First-principles data

Compound; Space group; System; Functional; Result; measured
TaWO5; P21/m; -; r2SCAN+U; "ρ_calc 7.69 g/cm3; decomposition energy (negative if stable) 49 meV per atom"; -
CuAs2O6; C2/m; -; r2SCAN+U; "ρ_calc 5.75 g/cm3; decomposition energy (negative if stable) -16 meV per atom"; -
Ba2Ge2Bi; P21/m; -; r²SCAN; "ρ_calc 5.61 g/cm3; decomposition energy (negative if stable) 95 meV per atom; crystal binding energy relative to isolated atoms 3.54 eV/atom"; -
RuVO4; I41md; -; r2SCAN+U; "ρ_calc 5.88 g/cm3; Fermi-level density of states 0.081 per eV per atom"; -
gold aluminum silicide (AuAlSi2); C2/m; -; r²SCAN; "ρ_calc 6.22 g/cm3; decomposition energy (negative if stable) 47 meV per atom; crystal binding energy relative to isolated atoms 4.24 eV/atom; Fermi-level density of states 0.13 per eV per atom"; -
nickel iron hafnium oxide (NiFeHfO5); Pca21; -; r2SCAN+U; "ρ_calc 7.07 g/cm3; decomposition energy (negative if stable) 61 meV per atom"; -
potassium manganese telluride (K2MnTe2); Ibam; -; r2SCAN+rVV10; "ρ_calc 3.64 g/cm3; decomposition energy (negative if stable) -37 meV per atom; crystal binding energy relative to isolated atoms 3.14 eV/atom"; -
lanthanum bismuth oxide (LaBiO2); Cmcm; -; r2SCAN+rVV10; "ρ_calc 7.62 g/cm3; decomposition energy (negative if stable) 112 meV per atom; crystal binding energy relative to isolated atoms 5.64 eV/atom; Fermi-level density of states 0.33 per eV per atom"; -
Cr2RuSb6; P21/c; -; r2SCAN+rVV10; "ρ_calc 7.77 g/cm3; decomposition energy (negative if stable) 22 meV per atom"; -
Ta4C3; P4122; -; r²SCAN; "ρ_calc 14.51 g/cm3; decomposition energy (negative if stable) 34 meV per atom; crystal binding energy relative to isolated atoms 8.49 eV/atom; Fermi-level density of states 0.35 per eV per atom"; -
AuSiAs; Cc; -; r2SCAN+rVV10; "ρ_calc 8.21 g/cm3; crystal binding energy relative to isolated atoms 4.05 eV/atom"; -
indium iridium oxide (In2IrO5); P-1; spin-paired calculation; r²SCAN; "ρ_calc 8.33 g/cm3; crystal binding energy relative to isolated atoms 4.59 eV/atom; Fermi-level density of states 0.567 per eV per atom"; -
calcium silver magnesium oxide (CaAg4MgO4); P21; -; r²SCAN; "ρ_calc 5.94 g/cm3; decomposition energy (negative if stable) 49 meV per atom; crystal binding energy relative to isolated atoms 3.95 eV/atom"; -
TiNi6Si; Fm-3m; -; r²SCAN; "ρ_calc 8.13 g/cm3; decomposition energy (negative if stable) 50 meV per atom; Fermi-level density of states 0.25 per eV per atom"; -
NbWS5; Pm; -; r2SCAN+rVV10; "ρ_calc 5.16 g/cm3; decomposition energy (negative if stable) 30 meV per atom; crystal binding energy relative to isolated atoms 5.28 eV/atom; Fermi-level density of states 0.06 per eV per atom"; -
K3Na(SeS)(CO3); P1; -; r²SCAN; "ρ_calc 2.34 g/cm3; decomposition energy (negative if stable) 41 meV per atom; crystal binding energy relative to isolated atoms 4.08 eV/atom"; -
Cu2(SeO4)F2; Ccce; -; r2SCAN+rVV10; "ρ_calc 4.59 g/cm3; crystal binding energy relative to isolated atoms 3.71 eV/atom"; -
thorium carbide (ThC); P63/mmc; -; r²SCAN; "ρ_calc 10.55 g/cm3; decomposition energy (negative if stable) 34 meV per atom; crystal binding energy relative to isolated atoms 7.15 eV/atom; Fermi-level density of states 0.51 per eV per atom"; ThC (Fm-3m): density 10.64 g/cm³ (X-ray density), cohesive energy 1435 kJ/mol (heats of formation)
Li2CuFeRh4O9; R3m; -; r2SCAN+U; "ρ_calc 6.46 g/cm3; decomposition energy (negative if stable) 32 meV per atom"; -
MgZnS2; I-42d; -; r2SCAN+rVV10; "ρ_calc 3.06 g/cm3; decomposition energy (negative if stable) 42 meV per atom; crystal binding energy relative to isolated atoms 3.71 eV/atom"; -
scandium vanadium telluride (Sc2VTe5); P-1; -; r2SCAN+rVV10; "ρ_calc 5.57 g/cm3; decomposition energy (negative if stable) 93 meV per atom; crystal binding energy relative to isolated atoms 4.25 eV/atom; Fermi-level density of states 0.35 per eV per atom"; -
SrNi4Si; Cccm; -; r²SCAN; "ρ_calc 6.85 g/cm3; decomposition energy (negative if stable) 87 meV per atom; crystal binding energy relative to isolated atoms 4.43 eV/atom; Fermi-level density of states 0.45 per eV per atom"; -
thallium copper fluoride (TlCuF6); Fm-3m; -; r²SCAN; "ρ_calc 4.88 g/cm3; decomposition energy (negative if stable) 74 meV per atom; crystal binding energy relative to isolated atoms 3.17 eV/atom"; -
barium cobalt nitride (BaCoN); Cmcm; -; r²SCAN; "ρ_calc 5.73 g/cm3; crystal binding energy relative to isolated atoms 4.39 eV/atom; Fermi-level density of states 0.083 per eV per atom"; -